We ran one-shot HSE06 on r2SCAN+rVV10 orbitals and geometries on an m-HfO₂ (1̄11) slab in vacuum (P21/c, 6 cation layers) (bare, doped with 1 Be for Hf and 1 O vacancy per 44 Å² cell, dopants in the second cation layer) (remark: the same calculation in r2SCAN+rVV10 missed its lab check; includes a move of the O vacancy to the surface) and found that its segregation energy from the film's middle (negative if favorable) is -0.444 eV per Be.